Simulation summary

Q: What does HSE06 hybrid DFT give for Ba2FeAuN (barium iron gold nitride) in No. 123?
A: The bulk modulus is 51 GPa.

Q: What does DFT (PBEsol) give for aluminium antimonate in No. 82?
A: The bulk modulus is 17 GPa.

Task: estimate the MACE-MPA-0+D3(BJ) (machine-learned potential) result for SrScAgTe3 (strontium scandium silver telluride) in No. 63.
Answer: bulk modulus 41 GPa

Q: What does MACE-MPA-0 (machine-learned potential) give for GaPbIO6 in P312?
A: The bulk modulus is 82 GPa.